First-principles data

r2SCAN+rVV10, from the optical spectrum predicts that PtAuTe$_4$ (P2/m) has a Drude plasma frequency of 4.54 eV.
r2SCAN, from the optical spectrum predicts that BaSeF (C2/m) has a Drude plasma frequency of 3.36 eV.
r2SCAN, from the optical spectrum gives PdBe$_2$ (P6$_3$/mmc) a Drude plasma frequency of 5.40 eV.
r2SCAN, from the optical spectrum predicts that Ti2Nb2W3Si4N13 (P3m1) has a Drude plasma frequency of 3.59 eV.
r2SCAN, from the optical spectrum gives Cu7Ag (Fm-3m) a Drude plasma frequency of 8.69 eV.
r2SCAN, from the optical spectrum predicts that Nd2BiHfO4 (P4/mmm) has a Drude plasma frequency of 4.06 eV.
r2SCAN+rVV10, from the optical spectrum gives Bi17Te2 (R-3m) a Drude plasma frequency of 2.56 eV.
r2SCAN, from the optical spectrum predicts that Nd$_3$GeS$_2$ (Immm) has a Drude plasma frequency of 3.91 eV.
r2SCAN, from the optical spectrum predicts that Sr$_2$AlRhO$_6$ (P6$_3$/mmc) has a Drude plasma frequency of 1.12 eV.
r2SCAN, from the optical spectrum gives C54 TiGe2 (Fddd) a Drude plasma frequency of 5.01 eV.
r2SCAN, from the optical spectrum gives La$_3$AuIn$_2$ (P$\bar{3}$m1) a Drude plasma frequency of 3.11 eV.
r2SCAN, from the optical spectrum predicts that WAlC2 (P63/mmc) has a Drude plasma frequency of 4.33 eV.